First-principles data

* LiSc5Cd6 (space group Immm): isotropic Eliashberg theory in r2SCAN superconducting Tc within the isotropic approximation to Eliashberg theory 0.0 K
* tetragonal Tm2Ni2Sn (space group P4/mbm): isotropic Eliashberg theory in r2SCAN superconducting Tc within the isotropic approximation to Eliashberg theory 0.2 K
* fluorite-type CoSi2 (space group Fm-3m), spin-orbit: if heavy: isotropic Eliashberg theory in r2SCAN superconducting Tc within the isotropic approximation to Eliashberg theory 0.4 K [experiment: superconducting temperature 1.4 K (CaF2 type, solid rods, approximate value)]
* orthorhombic KAgCd (space group Imm2): isotropic Eliashberg theory in r2SCAN superconducting Tc within the isotropic approximation to Eliashberg theory 0.0 K
* Nb4GaC3 (space group P63/mmc): isotropic Eliashberg theory in r2SCAN superconducting Tc within the isotropic approximation to Eliashberg theory 0.6 K
* orthorhombic La2PdCu3 (space group Fmmm): isotropic Eliashberg theory in r2SCAN superconducting Tc within the isotropic approximation to Eliashberg theory 1.4 K
* tetragonal Ti4TaN5 (space group I4/m): isotropic Eliashberg theory in r2SCAN superconducting Tc within the isotropic approximation to Eliashberg theory 15.3 K
* orthorhombic MoPt4 (space group Immm), spin-orbit: if heavy: Eliashberg theory (on r2SCAN's linear response, with PBEsol's spin-orbit correction) superconducting Tc within the isotropic approximation to Eliashberg theory 0.9 K, r2SCAN superconducting critical temperature from the anisotropic Eliashberg equations with any spin–orbit coupling (SOC) correction applied 3.0 K, electron-phonon coupling constant λ 0.50, r2SCAN logarithmically averaged phonon energy ħω_log, with the spin-orbit coupling correction if any 12.6 meV, r2SCAN electronic specific heat coefficient γ, including any spin-orbit correction 16.14 mJ/(mol K²), intrinsic London penetration depth from r²SCAN, with any correction for spin-orbit coupling 49 nm
* tetragonal NbTcAl (space group P4/nmm): isotropic Eliashberg theory in r2SCAN superconducting Tc within the isotropic approximation to Eliashberg theory 0.0 K
* tetragonal Y4CdIn3 (space group P4/mmm): isotropic Eliashberg theory in r2SCAN superconducting Tc within the isotropic approximation to Eliashberg theory 0.0 K
* cubic RhSi2 (space group Fm-3m): isotropic Eliashberg theory in r2SCAN superconducting Tc within the isotropic approximation to Eliashberg theory 6.8 K
* NbPd7 (space group C2/m), spin-orbit: if heavy: isotropic Eliashberg theory in r2SCAN superconducting Tc within the isotropic approximation to Eliashberg theory 0.0 K
* orthorhombic Y3HgTe2 (space group Immm): isotropic Eliashberg theory in PBEsol superconducting Tc within the isotropic approximation to Eliashberg theory 0.0 K